HSE06 gives Al on Sn's site in Mg2SnSiP4 (I-4) (remark: further charges may be stable) a transition level above valence band (0/-1) of 0.19 eV and a transition level below conduction band (0/-1) of 2.16 eV. r²SCAN+rVV10 with HSE06 band edges predicts that Te on Bi's site in BiSbTe3 (P2/m) (remark: further charges may be stable) has a transition level above valence band (+1/-1) of 0.36 eV and a transition level below conduction band (+1/-1) of 0.27 eV. r²SCAN with HSE06 band edges gives N vacancy in Y(CN2)F (P21/m) (site 2e at 0.56 0.25 0.78) (remark: further charges may be stable) a transition level above valence band (+1/0) of 3.75 eV, a transition level below conduction band (+1/0) of 0.81 eV, a transition level above valence band (0/-1) of 4.16 eV and a transition level below conduction band (0/-1) of 0.40 eV. r²SCAN with HSE06 band edges predicts that N on O's site in Tb3WO6(BO3) (P63) (site 6c at 0.13 0.62 0.22) (remark: 4f levels left out) has a transition level above valence band (0/-1) of 1.98 eV and a transition level below conduction band (0/-1) of 2.89 eV. r2SCAN predicts that the F-Ti pair (F_O–Ti_Hf) in monoclinic ordered Hf₀.₅Zr₀.₅O₂ (No. 7) (an ordered alloy) has a transition level above valence band (+2/+1) of -0.10 eV, a transition level above valence band (+1/0) of 2.98 eV and a transition level above valence band (0/-1) of 3.99 eV. r²SCAN with HSE06 band edges predicts that a Se vacancy defect in tetragonal AgCuAl₂Se₄ (No. 121) has a transition level above valence band (+2/0) of 0.24 eV, a transition level below conduction band (+2/0) of 1.51 eV, a transition level above valence band (0/-1) of 1.06 eV and a transition level below conduction band (0/-1) of 0.68 eV. r²SCAN with HSE06 band edges predicts that the O self-interstitial in M-type lutetium tantalate (No. 15) (remark: further charges may be stable) has a transition level above valence band (+2/+1) of 0.48 eV, a transition level below conduction band (+2/+1) of 5.24 eV, a transition level above valence band (+1/0) of 0.87 eV, a transition level below conduction band (+1/0) of 4.85 eV, a transition level above valence band (0/-2) of 2.80 eV and a transition level below conduction band (0/-2) of 2.92 eV. HSE06 predicts that Te on the Li site in orthorhombic LiVO₂(TeO₃) (No. 19) has a transition level above valence band (+5/+3) of 1.01 eV, a transition level below conduction band (+5/+3) of 3.01 eV, a transition level above valence band (+3/+2) of 1.74 eV and a transition level below conduction band (+3/+2) of 2.28 eV.